## dirubidium chromate (space group Pnma), (010) surface plane, terminated by O over Rb2CrO2, from the bulk band edges
r2SCAN meta-GGA results
electron affinity: 3.22 eV

## B1 holmium monophosphide
r2SCAN meta-GGA results
remark: 4f levels left out
calculated band gap: 0.00 eV

## Ga2BaGe2O8 (space group P2_1/c), Dy_Ba defect
r²SCAN with HSE06 band edges results
remark: further charges may be stable
unpaired electrons outside 4f shells (charge +1): 0.00
unpaired electrons outside 4f shells (charge 0): 1

## ordered Ba0.5Sr0.5Nb2O6 (space group P4/mmm), (211) surface plane, terminated by half a layer of O over 2 Nb, from the bulk band edges
HSE06 hybrid DFT results
ionization energy: 7.45 eV

## CoNiBi2O6 (space group P2_1/c)
r2SCAN meta-GGA results
states at Fermi level with spin-orbit coupling: 0.39 per eV per atom

## β-trisilicon tetranitride (space group P6_3/m), (Mg_Si + B_Si) complex
HSE06 hybrid DFT results
transition level above valence band (0/-2): 1.07 eV
transition level below conduction band (0/-2): 4.71 eV
transition level above valence band (-2/-3): 2.65 eV
transition level below conduction band (-2/-3): 3.13 eV

## ordered W0.75Mo0.25Se2 (space group P-6m2)
r²SCAN+rVV10 results
energy above hull: 1 meV/atom
cohesive energy: 5.05 eV/atom
density: 8.57 g/cm³
formation energy with spin-orbit coupling: -0.630 eV/atom

## Ca2P2Se6 (space group P2_1/c), (011) surface plane, terminated by CaSe over Se
r2SCAN meta-GGA results
surface energy: 0.23 J/m²

## V2Y2O7 (space group P-1), (01-1) surface plane, terminated by O over 2 V, from the bulk band edges
HSE06 hybrid DFT results
electron affinity: 4.27 eV

## Er-124 (Cu4ErBa2O8), (001) surface plane, terminated by Ba2ErO2 over Cu4O6 and, on the other side, terminated by Cu4O6 over Ba2ErO2
r2SCAN meta-GGA results
mean surface energy: 1.20 J/m²
mean tensile surface stress averaged over directions: 1.6 N/m

## ZrO2 (space group Pca21), C on Zr's site
DD-RSH-CAM results
transition level above valence band (+1/0): 1.70 eV
transition level below conduction band (+1/0): 4.74 eV
transition level above valence band (0/-2): 4.98 eV
transition level below conduction band (0/-2): 1.46 eV

## cation-ordered rock-salt trilithium niobate, F_O defect, site 24g at 0.12 0.12 0.64, in the growth that favours it most
r²SCAN with HSE06 band edges results
formation energy with Fermi level at valence band top (charge +1): -3.01 eV
formation energy with Fermi level at valence band top (charge 0): 1.46 eV
formation energy with Fermi level at valence band top (charge -1): 6.25 eV